{"compound": "Re(0001) + 8.6 F nm⁻² (terrace)", "system": "etch step *ReF5 + *F → ReF6(g) (the Re is an adatom, and takes F from the terrace), cell area 1.05 nm²", "method": "transition-state theory on RPBE//r²SCAN+rVV10", "remark": "not checked against measurements; the products lie above the transition state", "log10 k for crossing the barrier at 25 °C (k in s⁻¹)": -11.0, "log10 k for crossing the barrier at 250 °C (k in s⁻¹)": -0.9, "log10 k for crossing the barrier at 600 °C (k in s⁻¹)": 4.4}
{"compound": "the reaction acac* → CH3C(O)CHC(CH2)O* + H* on Si-terminated CoSi2(111)", "system": "acac: acetylacetonate", "method": "harmonic transition-state theory on r²SCAN+rVV10//rev-vdW-DF2", "remark": "the same calculation in rev-vdW-DF2 missed its lab check on barriers", "lg(k_fwd/s⁻¹) at 200 °C": 6.8, "lg(k_fwd/s⁻¹) at 300 °C": 7.7, "lg(k_fwd/s⁻¹) at 400 °C": 8.3, "log10 of the reverse rate coefficient in s⁻¹ per surface site at 300 °C, for unit coverages of the reacting species": 4.5}
{"compound": "H2* + Cl* → HCl* + H* on Mo(110) (5.3 Cl/nm² precoverage)", "system": "A = 1.12 nm²", "method": "optB88-vdW//rev-vdW-DF2", "remark": "not checked against measurements; the layer rearranges into a higher form than its reference, and a lower one may exist; an adsorbed state may be short-lived", "reaction energy for separately adsorbed reactants and products [eV]": 0.90}
{"compound": "Ti-doped tetragonal ZrO2 (P42/nmc) with 6.25% of the cation sites substituted", "system": "epitaxially strained to the (001) plane of the polar phase at -1% biaxial strain, in its own lowest-energy orientation, single Zr30Ti2O64 SQS", "method": "DFT-PBEsol", "remark": "not checked against measurements", "computed E_g (counting any defect levels) [eV]": 3.45}